Simulation summary

loss of one O atom from adsorbed OC(O)CC(O)O to the Ir(100) surface, leaving OC(O)CCO* and O* | harmonic transition-state theory on r²SCAN+rVV10//rev-vdW-DF2 (remark: the same calculation in rev-vdW-DF2 missed its lab check on barriers; the saddle has no imaginary mode on a rigid slab) | 200 °C forward rate constant, log10(k/s⁻¹): 5.7 | 300 °C forward rate constant, log10(k/s⁻¹): 7.2 | 400 °C forward rate constant, log10(k/s⁻¹): 8.2 | base-10 logarithm of the per-site reverse rate constant in s⁻¹ at 300 °C and unit coverages: 9.6
the reaction N2H4* → 2 NH2* on Rh(111) precovered with 1.9 (Cp) per nm², 1.57 nm² cell | harmonic transition-state theory on optB88-vdW//rev-vdW-DF2 (remark: the same calculation in rev-vdW-DF2 missed its lab check on clean surfaces' barriers) | 200 °C forward rate constant, log10(k/s⁻¹): 8.8 | 300 °C forward rate constant, log10(k/s⁻¹): 9.4 | 400 °C forward rate constant, log10(k/s⁻¹): 9.8 | base-10 logarithm of the per-site reverse rate constant in s⁻¹ at 300 °C and unit coverages: -1.8
loss of one H atom from adsorbed Mo(CH$_2$CHCHCH$_2$)$_2$ to the Mo(110) surface, leaving Mo(CH$_2$CHCHCH$_2$)(CH$_2$CHCHCH)* and H* | harmonic transition-state theory on rev-vdW-DF2 (remark: this method missed its lab check on barriers) | 200 °C forward rate constant, log10(k/s⁻¹): 8.4 | 300 °C forward rate constant, log10(k/s⁻¹): 9.3 | 400 °C forward rate constant, log10(k/s⁻¹): 9.9 | base-10 logarithm of the per-site reverse rate constant in s⁻¹ at 300 °C and unit coverages: 5.0